DFT results

HSE06+D3(BJ) gives monoclinic CdCuF3 (P2/m) a calculated band gap of 2.38 eV.